Computed values

L12 AuCu3 [Pm-3m] by PBEsol => density of states within about 0.2 eV of the Fermi level 0.256 states/eV per atom, shear modulus (Hill average) 55.81 GPa, Young's modulus (Hill average) 150.8 GPa, elastic constant C11 212.6 GPa, elastic constant C12 147.3 GPa, elastic constant C44 79.94 GPa; vs expt.: C11 190.7 GPa (single crystal), C12 135 GPa (L1_2, single crystal, 298 K), C44 66.3 GPa (single crystal); AuCu3 (fcc, Fm-3m): Young's modulus 114.74 GPa (polycrystal)
I8 Sn1 Sr3 [#156] by LDA (VWN) => calculated smallest direct gap 1.985 eV